Computed values

Task: estimate the LDA result for Y<sub>4</sub>BSe<sub>2</sub>S (space group Cmmm) (remark: doubtful: it includes the strain energy of another functional's geometry).
Answer: ΔE<sub>mix</sub> vs. Cmmm Y<sub>4</sub>BSe<sub>3</sub> and Cmmm Y<sub>4</sub>BS<sub>3</sub> 45.65 meV/atom